First-principles data

- anti-CdI2-type dititanium oxide: HISS computed electronic band gap 0.00 eV
- ZrTi2Pt3Si3 (P3m1), +2% biaxial strain in the (0001) plane, other dimensions held: HSE06 hybrid DFT computed electronic band gap 1.62 eV
- rhombohedral InGa3P2Sb2 (R3m, rhombohedral), +4.5% shear deformation between [11-20] and [1-100]: HSE06 hybrid DFT computed electronic band gap 0.00 eV
- trigonal Cd3Zn3S4Se2 (P3m1, trigonal): N12-SX computed electronic band gap 2.32 eV